DFT results

compound; symmetry; system; method; result; expt.
Cd28Zn7O32(CO3); R3; no spin; r2SCAN meta-GGA; "ρ_calc 6.33 g/cc; E_coh 3.24 eV/atom; total DOS at the Fermi energy 0.064 per eV per atom"; -
MnCo₁₆Ge₇O₃₂; P1; -; HSE06 hybrid DFT; ρ_calc 5.80 g/cc; -
MgSnAs₂O₈; C2/m; -; r2SCAN meta-GGA; "ρ_calc 4.75 g/cc; energy relative to competing phases 31 meV/atom; E_coh 4.55 eV/atom"; -
CaGeF₆; R-3; -; r2SCAN meta-GGA; "ρ_calc 3.31 g/cc; energy relative to competing phases -39 meV/atom; E_coh 4.68 eV/atom"; -
TiErSb; I4/mmm; -; r2SCAN meta-GGA; "ρ_calc 8.03 g/cc; energy relative to competing phases 36 meV/atom; total DOS at the Fermi energy 0.58 per eV per atom"; -
ScZr2Ni2; C2/m; -; r2SCAN meta-GGA; "ρ_calc 6.35 g/cc; energy relative to competing phases 38 meV/atom; E_coh 5.30 eV/atom; total DOS at the Fermi energy 0.70 per eV per atom"; -
Bi4Sb2Te3; P-3m1; -; rev-vdW-DF2; "ρ_calc 8.03 g/cc; energy relative to competing phases 41 meV/atom"; -
Pt₃S₄; R-3m; -; vdW-DF-cx; "ρ_calc 9.75 g/cc; energy relative to competing phases 63 meV/atom; total DOS at the Fermi energy 0.32 per eV per atom"; -
PbAgBr₃; Cmcm; -; r2SCAN+rVV10; "ρ_calc 6.64 g/cc; energy relative to competing phases -2 meV/atom; E_coh 2.95 eV/atom"; -
MgHg; Pm-3m; -; r2SCAN meta-GGA; "ρ_calc 9.09 g/cc; energy relative to competing phases -28 meV/atom; E_coh 1.31 eV/atom; total DOS at the Fermi energy 0.31 per eV per atom"; -
MnCeRb₂O₄; P2/m; -; r2SCAN+U; "ρ_calc 5.38 g/cc; energy relative to competing phases 57 meV/atom"; -
zinc blende BePo; F-43m; -; r2SCAN meta-GGA; "ρ_calc 7.16 g/cc; energy relative to competing phases -115 meV/atom; E_coh 3.11 eV/atom"; density = 7.3 g/cm³ (sphalerite)
Fe2P-type Pt₂Ge; -; -; r2SCAN+rVV10; "ρ_calc 16.76 g/cc; energy relative to competing phases 48 meV/atom; E_coh 5.80 eV/atom; total DOS at the Fermi energy 0.19 per eV per atom"; -
Pd₂Mg₅; P6₃/mmc; -; r2SCAN meta-GGA; "ρ_calc 4.22 g/cc; energy relative to competing phases -4 meV/atom; E_coh 2.87 eV/atom; total DOS at the Fermi energy 0.38 per eV per atom"; -
Pd₁₅Mn₅B; P4/mmm; -; r2SCAN meta-GGA; "ρ_calc 10.11 g/cc; energy relative to competing phases 45 meV/atom; E_coh 4.35 eV/atom; total DOS at the Fermi energy 0.62 per eV per atom"; -
HgAgPO₄; Fdd2; -; r2SCAN meta-GGA; "ρ_calc 6.99 g/cc; energy relative to competing phases 9 meV/atom; E_coh 3.99 eV/atom"; -